formula	system	method	remark	κ_L at 200 K [W/m-K]	κ_L at 400 K [W/m-K]	κ_L at 600 K [W/m-K]
α-Al2O3	point defect Pt_Al, charge -3, Pt relaxed off the site, no free-carrier scattering, 1e20 defects/cm³, averaged over directions	r2SCAN + T-matrix and Boltzmann transport	this method missed its lab check on dopants that give free carriers; the defect's scattering is probably a little low; may not be converged in the phonon mesh	26.8	16.3	12.2